An O atom (bonded to 2 In and 2 Zn; 2.70 Å from the defect) at an O vacancy holding one H (charge -1; as H on metal; the missing O was bonded to 2 In and 1 Ga; nearest metals In at 1.6 Å, In at 2.0 Å, In at 2.9 Å, In at 3.5 Å and Ga at 3.5 Å) in low-density a-InGaZnO4 (ρ = 5.24 g/cm³) was studied in r²SCAN (remark: such values missed their lab check; a learned potential made the glass; metals trap two of the electrons, and in HSE06 such forms are almost never as stable as charge +1), where its C_Q(¹⁷O) equals -2.34 MHz and its quadrupole asymmetry parameter η equals 0.55.